First-principles data

Task: estimate the ωB97M-V//ωB97X-D3(BJ) result for gaseous CoCp(CO)(py) (name: carbonyl(cyclopentadienyl)(pyridine)cobalt) (remark: a ground state's spin is unsure).
Answer: relative electronic energy of the singlet (triplet = 0) 0.05 eV